Calculated properties

## alpha-quartz SiO2 (P3221), Mg on Si's site next to N on O's site, charge 0, spin 1/2, about C1 symmetry, nucleus: O with 1 N at 1.34 Å and 1 Si at 1.71 Å, 1.34 Å from the atom with the most spin
PBEsol on HSE06 geometries results
isotropic part of the ¹⁷O hyperfine tensor: -15.9 MHz
anisotropic ¹⁷O hyperfine coupling constant b (A∥ = a + 2b): -39.5 MHz
¹⁷O NQCC: -11.8 MHz
Voronoi spin population of the atom: 0.228 electrons

## monoclinic HfO2 (P21/c), interstitial Mo, charge +1, spin 1/2, about C1 symmetry, nucleus: O with 3 Hf at 2.12 to 2.21 Å and 1 Mo at 2.15 Å, 2.15 Å from the atom with the most spin
PBEsol on HSE06 geometries results
isotropic part of the ¹⁷O hyperfine tensor: -0.09 MHz
anisotropic ¹⁷O hyperfine coupling constant b (A∥ = a + 2b): -3.51 MHz
¹⁷O NQCC: -2.59 MHz
Voronoi spin population of the atom: 0.028 electrons

## α-Al2O3, As_{O}, charge 0, spin 1/2, about C2 symmetry, nucleus: O with 4 Al at 1.86 to 2.05 Å, 2.74 Å from the atom with the most spin, mean of 2 alike
PBEsol on HSE06 geometries results
isotropic part of the ¹⁷O hyperfine tensor: -11.2 MHz
anisotropic ¹⁷O hyperfine coupling constant b (A∥ = a + 2b): -5.07 MHz
¹⁷O NQCC: 3.22 MHz
Voronoi spin population of the atom: 0.035 electrons